We ran revTPSS on Ta10Si6C [P-31m] (remark: doubtful: it includes the strain energy of another functional's geometry) and found that its heat of formation is -0.7 eV/atom. When trigonal Ni2Cu2LiLa [#164] is calculated with PET-OMat-S (machine-learned potential), the C44 is 17.75 GPa, the polycrystalline Poisson's ratio ν (Hill average) is 0.377, the polycrystalline longitudinal elastic wave velocity vl is 3.906 km/s, the isotropic aggregate VS is 1.734 km/s and the Debye temperature from elastic wave velocities is 231.9 K. When tetragonal Ga4CuNi5 [#123] (under biaxial strain of -2.4% in the (001) plane) is calculated with SOGGA (remark: doubtful), the energy relative to the unstrained structure is 3.627 meV per atom. We ran r2SCAN+D3(BJ) on C2H4N2Se2 [P21/c] (at 2 GPa) and found that its directionally averaged hole effective mass (harmonic mean) is 1.737 m_0. We ran r2SCAN+rVV10 on triclinic C5H9NO3S [#1] (under an applied pressure of 4.5 GPa) and found that its computed energy gap is 4.3 eV. We ran HSE06 on tetragonal RuTa [#123] and found that its computed energy gap is 0.0 eV. When orthorhombic TaSr2NO3 [#71] is calculated with HSE06, the computed energy gap is 1.8 eV. When hexagonal WZrN2 [#174] is calculated with r2SCAN, the heat of formation is -1.2 eV/atom.